At the level of a mean-field microkinetic model on rev-vdW-DF2 (worse than guessing on published processes), a thermal (non-plasma) ALD process for NiSi₂ on Si-terminated NiSi₂(111) with sequential bis(ethylcyclopentadienyl)nickel and SiH₃N(CH₃)₂ exposures (doses: 10 Pa for 2 s then 100 Pa for 10 s, with 5 s purges) (remark: this model missed its lab check; growth from the precursor alone may be false; the model has no sink for the precursor's carbon, so any that stays limits growth; no sign that the precursor is stable; saturation is unsure, as dense layers rebuild the surface; rests on which adsorbates are assumed to crowd each other) shows a highest temperature of the ALD window (scanned from 50 to 400 °C) of 200 °C.
At the level of a mean-field microkinetic model on optB88-vdW//rev-vdW-DF2 (worse than guessing on published processes), platinum thermal ALD on the Pt(111) surface by alternating Pt(CH₃)₂(CO)₂ and H₂O pulses (doses: 10 Pa for 2 s then 100 Pa for 10 s, with 5 s purges) (remark: this model missed its lab check; the model has no sink for the precursor's carbon, so any that stays limits growth; no sign that the precursor is stable; saturation is unsure, as dense layers rebuild the surface) shows a highest temperature of the ALD window (scanned from 50 to 400 °C) of 400 °C.
According to a mean-field microkinetic model on optB88-vdW//rev-vdW-DF2 (worse than guessing on published processes), the thermal ABC-type ALD process CoCp2/O₂/NH₃ for Co on the Co(0001) surface (doses: 10 Pa for 2 s then 100 Pa for 10 s then 100 Pa for 10 s, with 5 s purges) (remark: this model missed its lab check; the model has no sink for the precursor's carbon, so any that stays limits growth; no sign that the precursor is stable) has a highest temperature of the ALD window (scanned from 50 to 400 °C) of 400 °C.
According to a mean-field microkinetic model on rev-vdW-DF2 (worse than guessing on published processes), Ni grown on Ni(111) by thermal ALD with NiCp(NO) as the precursor and NH₃ as the co-reactant (doses: 10 Pa for 2 s then 100 Pa for 10 s, with 5 s purges) (remark: this model missed its lab check; may miss an oxide, with no Hubbard U; the model has no sink for the precursor's carbon, so any that stays limits growth; no sign that the precursor is stable; saturation is unsure, as dense layers rebuild the surface; rests on which adsorbates are assumed to crowd each other; the precursor may go on decomposing, so the real window may end far lower; the film may be impure) has a highest temperature of the ALD window (scanned from 50 to 400 °C) of 400 °C.